Simulation summary

Within transition-state theory on r2SCAN+rVV10, the reaction O-H* + HfCp(NMe2)3 → O-Hf(C5H5)(NMe2)2* + HNMe2 (HfCp(NMe2)3 = (cyclopentadienyl)tris(dimethylamido)hafnium) at a full inhibitor layer of butyltrihydroxysilane (bound by Si(nBu)(OH)3 + H* → SiC4H11O2* + H2O; 2.8 per nm²), less one molecule per cell, on amorphous SiO2 with 4.1 OH per 100 Å² of surface (1.45 nm² surface unit cell, gas-phase pressure of 10 Pa) (remark: not checked against measurements; one patch of a glass that a learned potential made; the slab has a lower form; with estimated vibrations) is found to have a log10 of net reaction events per site per second at 150 °C, disregarding competing reactions of 4.1, a log10 of net reaction events per site per second at 250 °C, disregarding competing reactions of 3.8 and a log10 of net reaction events per site per second at 350 °C, disregarding competing reactions of 2.6.

rutile TiO2 with 2 La for Ti and 1 O vacancy in 8 formula units (lowest arrangement found, (110) film clamped to the lattice of SnO2, space group P1, the ideal rutile cell's axes a ≤ b, single domain at 0 K and fixed strain) was studied in GGA-PBEsol (remark: the same calculation in r2SCAN+rVV10 missed its lab check; the rutile cell is probably only metastable; the rutile cell is partly reconstructed; functionals disagree on how polar it is; for one orientation of the dopants; undoped rutile TiO2 comes out much too soft), where its ⟨εs⟩ equals 19.9, its static k value in the film thickness direction equals 15.2, its static relative permittivity along the a axis equals 18.8, its total (electronic + ionic) dielectric constant along b equals 18.8 and its static permittivity parallel to the c axis equals 22.1.

Within PBEsol on HSE06 geometries, Mg on Sn's site in rutile SnO2 (P42/mnm) (charge +1, spin 3/2, about Cs symmetry, nucleus: Sn with 6 O at 2.01 to 2.16 Å, 2.16 Å from the atom with the most spin, mean of 2 alike) (remark: a lower, rearranged state exists; the ground state is unsure; not a gapped ground state in this method; the isotropic part lacks core polarization) is found to have an isotropic ¹¹⁹Sn hyperfine coupling constant A_iso of 64.3 MHz and an anisotropic part (A∥ − a)/2 of the ¹¹⁹Sn hyperfine interaction of 1.34 MHz.

the gas-phase reaction Co(EtCp)2 → Co + [CH3][CH2][C]1[CH][CH][CH][CH]1[CH]1[CH][CH][CH][C]1[CH2][CH3] was studied in r2SCAN-D4//PBE0-D3(BJ) (remark: not checked against measurements; a ground state's spin is unsure), where its ΔHr(T = 298 K) equals 481.5 kJ mol⁻¹.

Mo-on-Mo(110) thermal ALD (precursor: Mo(C3H5)(C5H5)(CO)2, first co-reactant: O2, second co-reactant: H2) (doses: 10 Pa for 2 s then 100 Pa for 10 s then 100 Pa for 10 s, with 5 s purges) was studied in a mean-field microkinetic model on rev-vdW-DF2 (worse than guessing on published processes) (remark: this model missed its lab check; the precursor already loosens a ligand as it lands; the model has no sink for the precursor's carbon, so any that stays limits growth; saturation is unsure, as dense layers rebuild the surface; rests on which adsorbates are assumed to crowd each other; the precursor may go on decomposing, so the real window may end far lower; the film may be impure), where its ALD window lower temperature limit, 50–400 °C scan equals 325 °C.

pseudomorphic Os on W(100) was studied in r2SCAN+rVV10, where its biaxial strain ε vs. bcc (100) at equal volume per atom (tensile > 0) equals 4.3 %.

An F atom (bonded to Si) of intact adsorbed SiF4 on bare a-InGaZnO4 surface (coverage = 0.86/nm2) was studied in HSE06 ΔSCF on r2SCAN+rVV10 geometries (remark: not checked against measurements; one small patch, and a learned potential made the glass), where its F 1s binding energy shift relative to F bonded to Si in gas-phase SiF4 equals -3.63 eV.

Within ωB97X-D3(BJ), gaseous Zn(SMe)⁻ (singlet, anion of: (methanethiolato)zinc) is found to have a Hirshfeld partial charge on zinc of -0.35 e and a Hirshfeld charge on the methanethiolato ligand of -0.65 e.

Within B2GP-PLYP-D3(BJ)//ωB97X-D3(BJ), the gas-phase dissociative electron attachment e⁻ + IrCp(OH2) → Ir(OH2)⁻ (as loosely held pieces) + Cp (remark: not checked against measurements; a ground state's spin is unsure) is found to have a thermochemical threshold at 0 K of 1.94 eV.

Zr adatom on freestanding O-doped divacancy graphene with 4 O atoms substituted at the vacancy edge (adatom at its adsorption site, supercell with 70 sheet atoms) was studied in r2SCAN+rVV10, where its φ on the metal-atom side equals 4.05 eV.

Rh(cod)Cp adsorbed on Rh(111) precovered with 10.2 H per nm² (1.57 nm² cell, cod: 1,5-cyclooctadiene) was studied in r2SCAN+rVV10//rev-vdW-DF2 (remark: the same calculation in rev-vdW-DF2 missed its lab check on clean surfaces; the slab's lower magnetic state isn't used), where its formation energy (against Rh(cod)Cp(g)) equals -1.79 eV and its adsorption energy penalty vs. the clean surface (positive = weaker binding) equals 0.14 eV.

A Ti atom (bonded to 4 O, and to O of the surface) of intact adsorbed Ti(OiPr)4 on hydroxyl-covered (0001) face of alpha-Al2O3 bearing 15.3 bridged OH groups per square nanometre (coverage = 0.73/nm2) was studied in r2SCAN on r2SCAN+rVV10 geometries, where its Ti Bader charge (ground state) equals 2.27 e.

Si–O bond scission in aqueous Si(OH)F2-OSi(OH)3, a molecular model of SiO2, by H2O with the aid of H3PO4 (1 M etchant, 3 more waters treated explicitly, associative channel) was studied in PBE0-D3(BJ)/SMD//B3LYP-D4 (remark: this method missed its lab check), where its Gibbs energy change ΔG for forming the prereaction complex from the separated reactants at 25 °C equals -6.4 kJ mol⁻¹, its Gibbs energy of activation Δ‡G for TS1 measured from the isolated reactants (formation of the Si-O bond, 25 °C) equals 28.2 kJ mol⁻¹, its relative Gibbs energy of intermediate 1 (adduct, 25 °C, separated reactants = 0) equals 11.4 kJ mol⁻¹, its ΔG of TS2 vs. separated reactants (H transfer, 25 °C) equals 24.2 kJ mol⁻¹, its ΔG of the second intermediate vs. separated reactants (adduct, 25 °C) equals 21.5 kJ mol⁻¹ and its Gibbs energy of the third reaction intermediate (adduct) minus the summed Gibbs energies of the individual reactants at 25 °C equals 42.9 kJ mol⁻¹.

Within harmonic transition-state theory on rev-vdW-DF2, MoNBr3* dissociation to MoBr3* and N* on β-Mo2N(001) (Mo/N termination) (remark: this method missed its lab check on barriers; the barrier may be far too high, as the path may not begin at the reactant's lowest pose; a reactant or product has no intact minimum) is found to have a base-10 logarithm of the forward reaction rate constant in s⁻¹ at 200 °C of -2.6, a base-10 logarithm of the forward reaction rate constant in s⁻¹ at 300 °C of 0.1 and a base-10 logarithm of the forward reaction rate constant in s⁻¹ at 400 °C of 2.1.

adsorbed CF4 on Si(111):CH3 with every surface Si site bearing one CH3 (non-dissociative adsorption, θ = 0.87 nm⁻²) was studied in RPBE-D3//r2SCAN+rVV10 (remark: not checked against measurements), where its adsorption energy, negative when adsorption is favourable equals -0.10 eV.

Within DD-RSH-CAM, a B substitutional on Zn in cubic ZnTe (F4̄3m, no. 216) (remark: this method missed its lab check) is found to have a maximum stable charge state of 1 e and a lower limit of the stable charge states of -1 e.

Within r²SCAN, amorphous Si2N2O with one added Mo atom (defect charge 0, energetically preferred site of each cell, arithmetic mean over cells) (remark: a learned potential made the glass; the guest binds to a flaw of the glass in some cells) is found to have a net magnetic moment (spin) of 2.7 μB.

Within PBE0-D3(BJ)/SMD//B3LYP-D4 with no outer waters, the aqueous conversion of [Ti(NO2)(OH)3(H2O)] (distorted octahedral, singlet, ligand bound by 2 O) to [Ti(NO2)(OH)3(H2O)2] (octahedral, singlet, ligand bound by 1 O) (balanced by liquid water; ligand, in any protonation state: nitrite) (remark: not checked against measurements) is found to have a standard Gibbs energy difference (products − reactants) at 25 °C of 10.8 kJ mol⁻¹.

The reaction N-H* + SiMe3(NHSiMe3) → N-SiMe3* + SiMe3(NH2) (SiMe3(NHSiMe3) = hexamethyldisilazane) on amorphous Si3N4 with surface densities of 4.3 NH2 and 4.3 NH per nm² (1.16 nm² surface unit cell, gas-phase pressure of 10 Pa) was studied in transition-state theory on ωB97M-V//r2SCAN+rVV10 (remark: not checked against measurements; its edge-sharing tetrahedra may be unusually reactive; one patch of a glass that a learned potential made; the slab has a lower form), where its Arrhenius activation energy for product desorption into the gas phase at 250 °C equals 0.74 eV and its decadic logarithm of the rate constant for release of the gaseous product from the surface in s⁻¹ at 250 °C equals 11.2.

an N vacancy near the interface of Si3N4 on the polar faces of GaN (3.4 Å into the amorphous Si3N4 from interface 1, the Ga face, (0001), of GaN against Si3N4, total charge +2, reaction: H in the N vacancy → the vacancy + H on a nearby anion) was studied in HISS + transition-state theory with a kT/h prefactor (remark: one path at one site in one model; not checked against measurements), where its common logarithm of the zero-point-corrected back-reaction rate in s⁻¹ at 125 °C equals -11.2 and its common logarithm of the zero-point-corrected back-reaction rate in s⁻¹ at 400 °C equals -1.1.

Within GGA-PBEsol, the band of the bend of OH bonded to two Hf (the 3rd highest in wavenumber of 4 such; one mode per cell) at the reacting site after the step O-H* + Hf(OMe)4 → O-Hf(OMe)3* + MeOH on hydroxylated m-HfO2(-111) with 2.3 terminal and 2.3 bridging OH groups per nm² (cell area 1.3 nm²) (remark: such values missed their lab check in r2SCAN+rVV10; the product may have lower forms) is found to have a harmonic vibrational wavenumber ν̃ of 943 cm^-1.

Within RPBE//rev-vdW-DF2, the reaction HN(CH3)2* → N(CH3)2* + H* on Al/Ir-terminated IrAl(110) is found to have an activation energy (Ea) relative to the adsorbed reactant state of 1.02 eV and an apparent activation barrier, referenced to the gas-phase reactant of 0.56 eV.

Within HSE06 on r2SCAN geometries, 4H-SiC (P63mc) with Ge on 6.25% of the C sites (3.0×10²¹ cm⁻³) (periodic array of neutral dopants, site beside 4 Si (hexagonal), at the undoped r2SCAN lattice, site symmetry 3m, no spin-orbit coupling) (remark: not checked against measurements; another form is close in energy, and other methods may prefer it) is found to have an energy shift of the bottom of the conduction band on doping, with the cores of the host atoms lined up of -0.041 eV, a spectral weight retained by the conduction band edge of 95 % and a fraction of the conduction band edge state on germanium of 5.4 %.

Within HSE06+rVV10 on r2SCAN+rVV10 geometries, Fe on free-standing 1L h-BN with an H-passivated single-ring hexavacancy, one H on each of its 6 edge atoms (remark: the same calculation in r2SCAN+rVV10 missed its lab check) is found to have a binding energy at the global-minimum site with respect to the free atom, positive if bound of 0.18 eV and a ΔE at the most stable site, relative to an adatom on the defect-free sheet of -0.19 eV.